monoclinic RbKMg$_2$BiSb in C2 | DFT-HSE06 | calculated band gap: 1.41 eV
Co4CuAl5 in P4/mmm | DFT (LDA) | calculated band gap: 0.00 eV